Computed values

gas-phase oxidative addition Ir(hfac)(CO) + N2H4 → Ir(hfac)(NH2)2(CO), hfac: hexafluoroacetylacetonate
functional: ωB97M-V//ωB97X-D3(BJ)
remark: spin-contaminated
Eckart tunneling factor at the highest transition state (100 °C): 1
Eckart tunneling factor at the highest transition state (200 °C): 1
Eckart tunneling factor at the highest transition state (300 °C): 1
Eckart tunneling factor at the highest transition state (400 °C): 1